Crystal; Symmetry; Method; net spin moment [μB per atom]
Ru4VTa5; P4/mmm; DFT-r2SCAN; 0.08
Fe4YSb2; P4_2/mnm; DFT-r2SCAN; 1.51
MoCrP2; Imm2; DFT-r2SCAN; 0.00
MnSiO3; C2/c; r²SCAN+U; 0.00
Co2Ni4Pt3; C2/m; DFT-r2SCAN; 0.92
Rh2FeSc; Fm-3m; DFT-r2SCAN; 1.15
Np4BaO12; C2/m; r²SCAN+U; 0.00
V3GaFeSe8; R3m; DFT-r2SCAN; 0.00
C8H5NiS5; P2_1; r²SCAN+rVV10; 0.00
WCr3Ir4; I4/mmm; DFT-r2SCAN; 0.00
Pu3BaCs2O12; P-1; r²SCAN+U; 0.11
CrFr3F7; Pbam; r²SCAN+U; 0.18